DFT (r2SCAN) predicts that neutral v_Fe (site 1 of 5) in orthorhombic B₄Fe₇Ni (Amm2) (36-atom host supercell) has a near-Fermi-level density of states (DOS, window half-width ≈ 0.4 eV) of 0.439 states/eV per atom, a spin polarisation near the Fermi level of -40.21 %, a total spin moment ms of the cell of 47.5 μ_B and a largest local magnetic moment (spin contribution) of 2.709 μ_B.
optB88-vdW predicts that tetragonal AuCuIn₂Te₄ (I4̄) has a formation enthalpy of -0.3 eV atom⁻¹.
WC gives La_Ba in monoclinic Ba₂HO₆Os (Cm) (site fraction 1/10) (remark: not the ground state) a computed largest spacing between adjacent energy levels near the Fermi level of 1.117 eV and a computed E_LUMO − E_HOMO of 0.000 eV.
hybrid DFT (HSE06) predicts that Sb_S in tetragonal PSU (P4/nmm) (25% Sb doping) has a total spin moment ms of the cell of 8.248 μ_B and a largest local magnetic moment (spin contribution) of 2.119 μ_B.